Calculated properties

When Cu_6 on Mo(110)-(2×1)-O (0.5 ML, threefold hollow sites) (most stable cluster geometry obtained, surface reaction not included) is calculated with r²SCAN+rVV10 (remark: this method missed its lab check; a larger cell may hold a lower, longer shape; rests on an intact structure that is metastable against reacting with the surface), the ΔE of fission into supported clusters of size 4 and 2 is 0.37 eV.